First-principles data

| formula | symmetry | functional | D(E_F) [per eV per atom] |
|---|---|---|---|
| intermetallic TiRhPd | #194 | r2SCAN | 0.87 |
| intermetallic CaZnIn₅ | #123 | r2SCAN | 0.35 |
| intermetallic YAu₂Sn₂ | #11 | r2SCAN | 0.28 |
| copper titanium telluride CuTiTe₂ | #11 | r2SCAN | 0.19 |
| strontium yttrium iron oxide SrY₃Fe₄O₁₂ | #6 | r2SCAN+U | 0.14 |
| Ag3(O2)F2 | C2/m | r2SCAN | 0.19 |
| intermetallic Y₂RuZn₂ | #71 | r2SCAN | 0.61 |
| C2 Si1 Ta4 | #63 | r2SCAN | 0.30 |
| intermetallic Hf₂NiPt | #38 | r2SCAN | 0.50 |
| intermetallic Hf₅Ru₄Cu | #123 | r2SCAN | 0.33 |
| calcium aluminum germanide CaAl₂Ge₂ | #164 | r2SCAN | 0.053 |
| Nb14InSn | Cmmm | r2SCAN | 1.04 |
| intermetallic Y₄CoPd | #15 | r2SCAN | 0.67 |
| intermetallic Ca₂Mg₅Zn₂Al | #127 | r2SCAN | 0.47 |
| intermetallic La₂Au₃Sn | #25 | r2SCAN | 0.55 |
| Sc2NiGe2 | P4/mbm | r2SCAN | 0.45 |